Q: What does r2SCAN+rVV10 give for a free-standing (100) film of 9 cation layers cut from anatase (I41/amd) TiO2 (bare) (remark: not checked against measurements)?
A: The average bond distance in metal layer 1 counting inward from the surface (mean of top and bottom) is 1.881 Å, the average bond distance in metal layer 2 counting inward from the surface (mean of top and bottom) is 1.951 Å, the average bond distance in metal layer 3 counting inward from the surface (mean of top and bottom) is 1.937 Å, the average bond distance in metal layer 4 counting inward from the surface (mean of top and bottom) is 1.950 Å and the average bond distance in metal layer 5 counting inward from the surface (mean of top and bottom) is 1.941 Å.

Q: What does PBEsol ΔSCF on r2SCAN+rVV10 geometries give for an N atom (in C6H16HfN2; bonded to 2 C and Hf; one of 2 alike) of the adsorbed product of the step O-H* + O-Hf(NEtMe)3* → (O)2Hf(NEtMe)2* + HNEtMe (earlier: Hf(NEtMe)4 binds at O-H and loses NEtMe as HNEtMe) on Si(100)-(2×1):H,OH with one of each on every dimer and all OH along the same edge of the row (coverage 0.85 per nm²) (remark: its lab check passed, but had no case like this; the product may have lower forms)?
A: The N 1s core-level binding energy (CLBE, from the surface's pre-adsorption vacuum level, aligned to one measured peak) is 402.45 eV.

Task: estimate the r2SCAN ΔSCF on r2SCAN+rVV10 geometries result for an F atom (bonded to Sn; accepting an H bond from O; one of 2 alike) of intact adsorbed SnF4 on α-cristobalite SiO2(101) with 4.9 single silanols per nm² (coverage 0.61 per nm²) (remark: not checked against measurements).
Answer: ΔE_B(F 1s) relative to Sn-bonded F in SnF₄ gas -1.94 eV, ΔBE_initial(F 1s) vs. F bonded to Sn in SnF₄(g) -1.05 eV and F 1s final-state shift (screening part only) vs. Sn-bonded F in SnF₄(g) -0.89 eV

Task: estimate the r2SCAN on r2SCAN+rVV10 geometries result for a Hf atom (bonded to 2 H and 8 C, and to 3 Mo of the surface) of intact adsorbed HfCp2Me2 on pristine Mo(110) (coverage 0.89 per nm²) (remark: partly dissociated, with a bond stretched by over 18%; at best metastable, as a reacted form is lower).
Answer: atoms-in-molecules (AIM) charge on Hf in the ground state 1.72 e, Bader charge on Hf in the core-hole state, including the charge of the hole 1.29 e and core-hole-induced increase in the adsorbate's Bader electron count (overestimates CT) 1.23